Computed values

HISS run on monoclinic HfO2 [P21/c, no. 14], H–N complex (H_i–N_i), spin state with total moment 0 μB for defect charge 0 and 1 μB for defect charge -1 (remark: a lower electronic state was found; one charge is never the lowest (negative U); such values missed their lab check) finished: relaxation energy (charge 0, from the geometry of charge -1) = 3.36 eV, Huang Rhys factor (charge 0, from the geometry of charge -1) = 54, effective phonon energy (charge 0, along the 0/-1 configuration coordinate) = 61 meV, effective phonon energy (charge -1, along the 0/-1 configuration coordinate) = 38 meV
DD-r2SCAN run on β-Si3N4, substitutional vanadium impurity at the Si site, spin state with total moment 2 μB for defect charge -1 and 3 μB for defect charge -2 (remark: such values missed their lab check) finished: relaxation energy (charge -1, from the geometry of charge -2) = 0.82 eV, Huang Rhys factor (charge -1, from the geometry of charge -2) = 11, effective phonon energy (charge -1, along the -1/-2 configuration coordinate) = 62 meV, relaxation energy (charge -2, from the geometry of charge -1) = 0.76 eV, Huang Rhys factor (charge -2, from the geometry of charge -1) = 11, effective phonon energy (charge -2, along the -1/-2 configuration coordinate) = 57 meV